Simulation summary

At the r2SCAN level, CeFeSb2 (C2/m) shows a theoretical bandgap energy of 0.00 eV.
At the HSE06 level, Tl3Y2SbS6 (C2/m) shows a theoretical bandgap energy of 1.45 eV.